DFT-PBEsol run on AlGa2SbAs2 [P3m1] finished: a = 4.117 Å, c-axis lattice parameter = 10.11 Å, ρ_calc = 4.903 g cm⁻³, mean nearest-neighbour distance = 2.483 Å, shortest As–X distance (X in the first shell) = 2.443 Å, longest As–neighbour distance in the first coordination sphere = 2.498 Å
DFT-PBEsol run on TlGaPAs [Pmm2], +1% uniaxial strain along [001] finished: a = 4.068 Å, b-axis length = 4.109 Å, c-axis lattice parameter = 5.943 Å, ρ_calc = 6.353 g cm⁻³, mean nearest-neighbour distance = 2.468 Å, shortest Ga–X distance (X in the first shell) = 2.406 Å